Calculated properties

According to HSE06, a Si dangling bond (backed by three Si, a centre of the Pb family) near the interface of SiO2/Si(001) (model 3) (0.9 Å into the Si from interface 1, total charge 0, reaction: Si-H + HCl → Si-Cl + H2) (remark: one path at one site in one model; not checked against measurements) has an initial-state energy EIS referenced to the isolated neutral passivated dangling bond and HCl(g) of 0.75 eV, a transition state (TS) energy with the non-interacting neutral passivated defect and HCl gas molecule as the reference of 1.71 eV, a final-state energy EFS measured from the neutral passivated site and gas-phase HCl at infinite separation of 0.02 eV and a reaction energy from isolated reactants to isolated products of -0.36 eV.
According to harmonic transition-state theory on optB88-vdW//rev-vdW-DF2, the reaction Ni(dmap)2* → Ni(CH3N(CH3)CHCH(CH3)O)(dmap)* + H* on Ni/Si-terminated NiSi(111) precovered with 2.6 N(CH3)2 per nm² (1.54 nm² cell, dmap: 1-dimethylamino-2-propoxide) (remark: the same calculation in rev-vdW-DF2 missed its lab check on clean surfaces' barriers; the layer rearranges into a higher form than its reference, and a lower one may exist; may be too fast, as any rise to the separated fragments isn't counted) has a decadic logarithm of the forward rate coefficient in s⁻¹ at 200 °C of -7.6, a decadic logarithm of the forward rate coefficient in s⁻¹ at 300 °C of -4.0 and a decadic logarithm of the forward rate coefficient in s⁻¹ at 400 °C of -1.4.
At the r2SCAN+rVV10//rev-vdW-DF2 level, the reaction Si2H6* → 2 SiH3* on Si-terminated IrSi(011) (axes b < a < c) precovered with 7.6 Si per nm² (surface cell area 1.57 nm²) (remark: not checked against measurements) shows a ΔE_rxn (species adsorbed separately) of -1.34 eV.
According to LAK on r2SCAN geometries, an In atom (neighbours O at 2.07, 2.09, 2.14 and 2.27 Å; H at 1.98 Å; nearest metal Zn at 3.17 Å; 1.98 Å from the defect) at an O vacancy with one H 2.6 Å away (charge -1; as H on metal; the missing O was bonded to 2 In and 1 Zn; the metals nearest to the vacant site are In at 1.5 Å, In at 1.9 Å, Zn at 3.3 Å, Zn at 3.4 Å and Zn at 3.5 Å) in low-density amorphous structure of InGaZnO4 at 5.53 grams per cubic centimetre (remark: such values missed their lab check, which had only other elements; a learned potential made the glass; the structure isn't a minimum in HSE06; metals trap two of the electrons, and in HSE06 such forms are almost never as stable as charge +1) has a ¹¹⁵In C_Q of -245 MHz and a quadrupole asymmetry parameter η of 0.41.
According to HSE06, near-interfacial H_i defect in an a-HfO2/a-SiO2 stack (z = 0.1 Å into a-HfO2 (z = 0 at interface 1), nearest bonded atoms 1 O at q = +1 and 1 Si at q = -1) (remark: one site in one model; shallow levels aren't counted; includes a wider rearrangement of the stack) has a preferred charge state for a Fermi level at the valence band top of amorphous HfO2 of 1 e and a defect charge state with the Fermi level at the conduction band edge of amorphous HfO2 of -1 e.
At the RPBE level, a single Zr atom adsorbed on Zn(0001) (remark: the same calculation in r2SCAN+rVV10 missed its lab check on barriers) shows an adatom migration barrier for hopping in the most favourable direction of 0.885 eV.
According to DD-r2SCAN, Tc on the Sn site in rutile O2Sn (ground-state configuration in each charge state) (remark: not checked against measurements) has a charge-state +2 relaxation volume, Fermi level pinned to the valence band edge of -5.4 Å³ and a relaxation volume of the defect with charge +2, electron chemical potential at the CBM of 11.9 Å³.
At the ωB97M-V/SMD//B3LYP-D4 level, the first intermediate in the aqueous cleavage of the Si-Si bond of Si(OH)F-Si on an edge of a ten-atom cage cut from silicon and capped with H, as on a (100) face (a cluster model of silicon) by F⁻ with NH4⁺ (3 further explicit waters, etchant at 1 mol/L, its parts already together, associative path; at this point: adduct) shows a Si–Si(leaving group) Wiberg bond index of 0.89, an IAO atomic charge at the Si centre of 1.21 e and an IAO atomic charge on the departing Si atom of -0.04 e.
According to HSE06, the complex formed by a Li interstitial and Mn on the Ga site in wurtzite GaN (charge 0, spin 5/2, about Cs symmetry, nucleus: Ga with 4 N at 1.92 to 1.96 Å, 3.18 Å from the atom with the most spin, mean of 2 alike) (remark: the isotropic part lacks core polarization) has a gallium-69 hyperfine parameter along the principal axis of weakest coupling of 6.14 MHz, an intermediate-magnitude principal value of the ⁶⁹Ga hyperfine tensor of 6.98 MHz and a principal value of A(⁶⁹Ga) with the greatest magnitude of 8.16 MHz.
At the r2SCAN+rVV10 level, the reaction Si3H8(g) → SiH(SiH3)2* + H* (dissociative adsorption; SiH(SiH3)2 goes to the Si adatom and H to the Si rest atom) at an adatom and the nearest rest atom (bare Si and bare Si) on clean Si(111)-(2×2) adatom reconstruction (1.54 nm² supercell) (remark: this method missed its lab check on barriers) shows an E_act (adsorbed reactants → TS) of 0.56 eV, a ΔETS (vs. separated reactants) of 0.14 eV, a reverse barrier of 2.33 eV and a maximum cumulative rise in energy from any state to a later one on the reaction profile, net of any dips of 0.56 eV.
According to HISS, H_i near the interface of Al0.5Ga0.5N grown pseudomorphically on GaN(0001) (0.1 Å into the Al0.5Ga0.5N from interface 2, the N face, (000-1), of GaN against Al0.5Ga0.5N, bonded to 1 Ga + 1 N at charge +1, bonded to 2 Al + 1 Ga at charge -1) (remark: one site in one model; the same calculation in HSE06 missed its lab check) has a U_eff = E(q+1) + E(q−1) − 2E(q) at q = 0 of -2.06 eV.
According to PBEsol ΔSCF on r2SCAN+rVV10 geometries, a surface S atom (bonded to Ge, and to Hf of the adsorbate; accepting an H bond from S; 0.1 Å below the adsorbate-free surface's top heavy atom) beside the adsorbed product of the step S-H* + Hf(NMe2)4 → S-Hf(NMe2)3* + HNMe2 on Ge(100)-(2×1), with one SH and one H on each dimer, and every SH on the same side of the row (coverage 0.78 per nm²) (remark: its lab check passed, but had no case like this; the product may have lower forms) has a binding energy Eb of the sulfur 2p3/2 level with respect to the vacuum level of the surface without adsorbates (calibrated to one measured line) of 166.11 eV.
According to HSE06, vacancy-mediated S diffusion on the O sublattice in wurtzite BeO (space group P63mc) (path: the lowest for long-range travel within one plane, charge +2) (remark: a rival form or path lies close; not checked against measurements) has a pressure derivative of the migration barrier, dE_m/dP of 1.0 Å³, a ∂Em/∂ε_biax in the (001) plane, tensile strain positive of 46 meV/%, a (∂Em/∂ε)_min over orientations, uniaxial stress along [100], tension positive of -40 meV/% and an upper limit over orientations of the slope of hopping barrier versus tensile strain, uniaxial loading along [100] of 111 meV/%.
According to binary-encounter-Bethe (BEB) theory on Hartree-Fock orbitals with an ωB97M-V threshold, gaseous Co(O2CH) (name: (formato)cobalt) (remark: not checked against measurements) has a Maxwellian electron-impact ionization rate coefficient at Te = 2 eV of 1.6e-16 m³/s, a Maxwellian electron-impact ionization rate coefficient at Te = 3 eV of 1.3e-15 m³/s and a Maxwellian electron-impact ionization rate coefficient at Te = 5 eV of 8.5e-15 m³/s.
According to RPBE//rev-vdW-DF2, the reaction Pt(MeCp)(CH2)(CH3)2* → Pt(MeCp)(CH3)2* + CH2* on Si-terminated PtSi(011) (axes b < a < c) has an activation energy (Ea) relative to the adsorbed reactant state of 0.65 eV.
At the r2SCAN-D4/SMD//B3LYP-D4 level, HF attack on a Si(OH)2F-OSiH3 cluster representing SiO2 with Si–O bond rupture in aqueous medium (plus 6 explicit H2O, etchant conc. 1 M, proceeding associatively) (remark: this method missed its lab check) shows a free energy of the product complex with respect to the isolated reactants at 25 °C of 11.4 kJ mol⁻¹.
At the PBE0-D3(BJ) on r2SCAN+rVV10 geometries level, one Kr atom in TiSi2O6 (amorphous) (at one cell's bottleneck, in a ring of 3 Ti, 4 Si and 7 O atoms, centred 2.19 Å from the nearest atom of the undisturbed glass, closest contact Kr to O 2.66 Å) (remark: not checked against measurements; a learned potential made the glass) shows an activation energy for permeation, from the gas phase to the top of the easiest path through the glass of 2.07 eV.
At the r2SCAN level, interstitial H in a non-crystalline In-Ga-Sn mixed oxide (In:Ga:Sn = 4:1:1 by moles of metal) (q = -1, O–H group with O–In = 2.17, 2.26, 2.26 Å and H···O = 1.38 Å to the next O) (remark: a learned potential made the glass; this method's wavenumbers just missed their lab check) shows a harmonic O-H stretching frequency of 2110 cm⁻¹, an oxygen–hydrogen bond length of 1.053 angstrom and a QB(H) of 0.63 e.
At the r2SCAN level, an excess sulfur atom in a-TiSi (one cell, migration-limiting saddle on the easiest endless route, neighbours Si 2.20 Å, Ti 2.25 Å, Ti 2.32 Å, Ti 2.33 Å, zero-point energy not included) (remark: not checked against measurements; one hop may have a higher saddle; an unconverged hop may be higher; for H in metallic glasses such barriers are mostly above the measured ones; a learned potential made the glass) shows an overall activation barrier per atom for permeation from triplet S2 in the gas phase of 0.65 eV.
According to r2SCAN+rVV10, the reaction N-H* + AlMe3 → N-AlMe2* + CH4 (first ligand exchange) on aminated monoclinic HfO2(001), with 3.8 bridging NH2 and 3.8 bridging OH per nm² (1.06 nm² supercell) (remark: charges from the smooth valence density) has a transition-state Bader charge of the reacting nitrogen atom of -1.50 e, a transition-state Bader charge of the reacting hydrogen atom of 0.28 e, a transition-state Bader charge of the reacting aluminum atom of 2.35 e and a transition-state Bader charge of the reacting carbon atom of -0.50 e.
At the LC-ωPBE-D3(BJ)/SMD//B3LYP-D4 level, the aqueous cleavage of the Al-As bond of Al(OH)2(H2O)-AsH2 (a cluster model of AlAs) by acid hydrolysis with H3O⁺ (3 further explicit waters, etchant at 1 mol/L, hydrolysis) (remark: this method missed its lab check; the change with temperature is unreliable; the metal has fewer neighbors than in many solids, so may react far more easily than its film; the metal may hold too few waters; ωB97M-V's barriers on metals are below measured ones) shows a log10(k_Eyring/s⁻¹) per bond at 80 °C with 1 mol/L etchant of 5.1 and a log10(k_Eyring/s⁻¹) per bond at 160 °C with 1 mol/L etchant of 4.7.
At the RPBE on r2SCAN geometries level, Cr on the Si site in C2SiTi3 (space group P63/mmc) (remark: not checked against measurements) shows a dissolution energy of Cr with elemental bulk Cr and Si as reference states of 1.90 eV.
At the HSE06 level, an In vacancy near the interface of Al2O3 on As-terminated In0.5Ga0.5As(001) (2.3 Å into the In0.5Ga0.5As from interface 2, the lower As-terminated (001) face of In0.5Ga0.5As against Al2O3, at a site bonded to 4 As) (remark: one site in one model) shows a total spin magnetisation in charge state -2 of 1 Bohr magnetons, a shortest As-As distance across the vacancy in charge state -2 of 3.33 angstrom and a maximum Hirshfeld spin moment on a single atom (As), charge state -2 of 0.75 Bohr magnetons.
According to RPBE//rev-vdW-DF2, CCCHC(C)O* → CCCHCC* + O* on Al/Cu-terminated θ-CuAl2(101) (remark: not checked against measurements) has a ΔE_rxn (species adsorbed separately) of -0.38 eV.
According to LAK on r2SCAN geometries, an O atom (bonded to 3 Ga; 2.66 Å from the defect) at an O vacancy holding two H (charge 0; as two H on metals; the missing O was bonded to 3 Ga; nearest metals Ga at 1.7 Å, Ga at 2.1 Å, Ga at 2.9 Å, Ga at 3.2 Å and Ga at 3.5 Å) in amorphous Ga2O3 (remark: such values missed their lab check; a learned potential made the glass) has a ¹⁷O quadrupole coupling constant (C_Q) of 5.92 MHz.
According to PBEsol on HSE06 geometries, the complex formed by an O vacancy defect and Al on the Ge site in hexagonal GeO2 (charge 0, spin 1/2, about C1 symmetry, nucleus: O with 2 Ge at 1.74 Å, 4.43 Å from the atom with the most spin) has an isotropic hyperfine parameter a for ¹⁷O of -10.6 MHz, an A_dip(¹⁷O) (A∥ = A_iso + 2A_dip) of -1.32 MHz, a ¹⁷O nuclear quadrupole coupling e²Qq/h of -7.42 MHz and a spin density integrated over the atom's Voronoi cell of 0.009 electrons.
At the rev-vdW-DF2 level, the reaction Mo(PhMe)2* → Mo(cyclo[C(CH2)CHCHCHCHCH])(PhMe)* + H* on Mo(110) precovered with 1.1 PhMe per nm² (surface cell area 1.75 nm²) (remark: this method missed its lab check on clean surfaces' barriers; the barrier may be far too high, as the path may not begin at the reactant's lowest pose) shows an activation energy (Ea) relative to the adsorbed reactant state of 0.41 eV and a ΔEa,app (covered − clean), with gas-phase reference states of 0.35 eV.
At the RPBE//r2SCAN+rVV10 level, the reaction O-Cr(C5H5)* + H2O → O-Cr(OH)* + CpH (co-reactant's ligand exchange; following O-H* + CrCp2 → O-Cr(C5H5)* + CpH; the grafted Cr is bonded to one O and one OH of the surface) on α-cristobalite SiO2(101) with 4.9 single silanols per nm² (1.63 nm² cell) (remark: not checked against measurements) shows a precursor-state adsorption energy before reaction (negative = bound) of -0.50 eV, a net reaction energy including product desorption, from separated reactants to separated products of 0.43 eV, an energy of reaction from isolated reactants to adsorbed products, before any product desorbs of -0.03 eV and an energy of desorption of the gaseous product of 0.46 eV.
According to PBE0-D3(BJ) on r2SCAN+rVV10 geometries, the reaction W-O + H2O → W-OH + H-O of one molecule with one W-O bond in amorphous WO3 (at one 1.94 Å bond picked as typical, with the attacked W bonded to 6 O, and the leaving O to 2 W at an angle of 121° to the bond) (remark: a learned potential made the glass; its cells are open ones, with large voids; the highest of 2 saddles; a higher saddle may lie on the way) has a calculated HOMO–LUMO gap of the transition-state cell at Γ of 4.36 eV.
At the PBEsol on HSE06 geometries level, Hg on the Si site in 4H-CSi (space group P63mc) (4H polytype, charge 0, spin 1, on the hexagonal site of Si, about Cs symmetry, nucleus: C with 4 Si at 1.88 to 1.90 Å, 5.49 Å from the atom with the most spin, mean of 2 alike) shows a ¹³C Fermi contact term a of 4.20 MHz, a ¹³C anisotropic hyperfine parameter b (A∥ = a + 2b) of 4.09 MHz and a spin density integrated over the atom's Voronoi cell of 0.075 electrons.
According to PBEsol ΔSCF on r2SCAN+rVV10 geometries, a Ru atom (in a molecule with no bond to the surface; bonded to 7 C) of intact adsorbed tricarbonyl(2,3-dimethylbutadiene)ruthenium on hydroxylated α-Al2O3 (0001) facet with bridge-bonded OH at a surface concentration of 15.3/nm² (surface coverage 0.73 nm⁻²) (remark: not checked against measurements; less sure for a transition metal in a compound) has a core-level Ru 3d5/2 binding-energy shift (relative to Ru bonded to 7 C in gaseous Ru(dmbd)(CO)3) of -1.30 eV.
At the harmonic transition-state theory on optB88-vdW//rev-vdW-DF2 level, the dissociation of MoO(HCl)(NH2)Cl3* into MoO(NH2)Cl3* and HCl* on Mo/N-terminated β-Mo2N(001) (remark: the same calculation in rev-vdW-DF2 missed its lab check on barriers; only an estimate, as no saddle converged) shows a decadic logarithm of the forward rate coefficient in s⁻¹ at 200 °C of 10.2, a decadic logarithm of the forward rate coefficient in s⁻¹ at 300 °C of 10.6, a decadic logarithm of the forward rate coefficient in s⁻¹ at 400 °C of 10.8 and a log10 of the reverse reaction rate per site in s⁻¹ at unit coverages and 300 °C of -7.9.